DFT results

r²SCAN predicts that Ba₃FeRuZnO₉ (P3m1) (remark: not the ground state) has a volume of 12.8 Å3/atom.
r²SCAN gives the (0001) surface of Nb₂Co₃Zn₂ (R-3m) (d_slab = 6.3 Å) (remark: doubtful) a γ_surf of 1.29 J/m^2.
r2SCAN+D3(BJ) gives zinc at the copper position in CuHgF₅ (C2/m) (1-in-4 replacement) a substitutional energy of -1.37 eV.
r²SCAN predicts that a neutral missing scandium atom (next to 12 Al, 1 La and 3 Sc) in LaSc₃Al₈ (P3m1) (36-atom host supercell) has an average outward movement of the atoms coordinating the defect site of 0.004 angstrom and a maximum displacement of a host atom from its unrelaxed position of 0.198 angstrom.